Simulation summary

crystal  space group  system  theory  relative volume change [%]
ordered Zr$_{0.5}$Ti$_{0.5}$S$_{2}$  P$\bar{4}$m2, tetragonal  at 8 GPa  DFT-PBEsol  -6.580
vanadium oxide (V$_{2}$O$_{5}$)  I4/mmm, tetragonal  at 4 GPa  DFT-PBEsol  -2.756
Cr2MoO9  P4/mmm  at 10 GPa  DFT-PBEsol  -4.208
ordered Ba$_{0.5}$Sr$_{0.5}$TiSe$_{3}$  P4/mmm, tetragonal  at 4 GPa  DFT-PBE  -5.649
Pb$_{2}$CGe  P3m1, trigonal  at 4 GPa  rev-vdW-DF2  -6.706
copper tin oxide (CuSn$_{3}$O$_{4}$)  P4mm, tetragonal  at 1.5 GPa  r²SCAN+rVV10  -3.944
lanthanum scandium oxide (LaScO$_{3}$)  P3m1, trigonal  at 3 GPa  DFT-r2SCAN  -2.340
tin tungsten oxide (SnWO$_{5}$)  Pm, monoclinic  at 10 GPa  DFT-PBE  -9.133
Sr2HfTiO6  P4/mmm  at 6 GPa  DFT-r2SCAN  -3.036
lanthanum manganese aluminum oxide (La$_{2}$MnAlO$_{6}$)  P4/mmm, tetragonal  at 2.5 GPa  DFT-PBEsol  -1.192
MnTe  P63/mmc  at 2 GPa  DFT-PBEsol  -5.152
B$_{2}$NP  P$\bar{3}$m1, trigonal  at 1 GPa  rVV10  -2.177
PbZnSSe  P3m1, trigonal  at 2 GPa  DFT-PBE  -4.754
Cs2Se  P63/mmc  at 1 GPa  DFT-PBE  -6.751
NbP  I41md  at 7.5 GPa  DFT-PBEsol  -3.434
MgY$_{2}$GeS$_{6}$  P$\bar{6}$m2, hexagonal  at 2 GPa  DFT-PBE  -3.153